Simulation summary

crystal & symmetry & system & functional & remark & result \\
\hline
SnVZr & P4/nmm & - & r2SCAN & - & density of states within about 0.2 eV of the Fermi level 0.497 states/eV per atom; Drude plasma energy (mean over directions) 3.400 eV; Drude plasma energy (in the basal plane) 3.792 eV; Drude plasma energy (along c) 2.432 eV; resistivity times mean free path, ρλ (mean over directions) 18.51 10⁻¹⁶ Ω m²; resistivity times mean free path, ρλ (in the basal plane) 15.22 10⁻¹⁶ Ω m² \\
Li2BaSnTe2Se2 & Fmm2 & on the lattice of Li2SrSnTe2Se2 & HSE06 & - & theoretical smallest direct gap 1.741 eV \\
ordered LiBa$_{0.5}$Sr$_{0.5}$As & P$\bar{3}$m1 & - & PBEsol & - & theoretical band gap 0.77 eV \\
Ti4CN & Cmmm & - & r2SCAN & - & volume 12.7 Å³/atom \\
AgZn3InS5 & P1 & - & HSE06 & - & theoretical band gap 2.45 eV \\
SnRh$_{3}$CaGe & P$\bar{6}$m2 & - & PET-OMat-S (machine-learned potential) & without LO-TO splitting & highest zone-center phonon 257 cm-1 \\
MgYAlPb2 & P3m1 & - & PBEsol & - & lattice constant a 4.600 Å; lattice constant c 7.280 Å; density 6.903 g/cm³; mean distance to the nearest neighbour 2.897 Å \\
3R-NbS$_{2}$ & - & strained +2.25% in shear between [11$\bar{2}$0] and [1$\bar{1}$00] & LDA (VWN) & - & density of states within about 0.2 eV of the Fermi level 0.932 states/eV per atom; mean Fermi velocity 2.302 10⁵ m/s \\
3R-TaSe$_{2}$ & R3m & strained +3% in shear between [1$\bar{1}$00] and [11$\bar{2}$0] & TM & - & density of states within about 0.2 eV of the Fermi level 0.780 states/eV per atom; mean Fermi velocity 2.687 10⁵ m/s \\
SnLa$_{3}$P$_{4}$ & Pm$\bar{3}$m & - & r2SCAN & - & density 5.083 g/cm³; mean distance to the nearest neighbour 2.997 Å; lattice constant a 5.994 Å; mean distance from Sn to its 6 nearest neighbours 2.997 Å; mean distance from La to its 6 nearest neighbours 2.997 Å \\
GeSi3 & P2/m & -0.5% biaxial strain in the (010) plane & PET-OMat-S (machine-learned potential) & - & energy relative to the unstrained cell 0.594 meV/atom; mean in-plane stress, positive in tension -0.900 GPa \\
Ca4HgO5 & I4/m & - & HSE06 & - & theoretical band gap 2.38 eV \\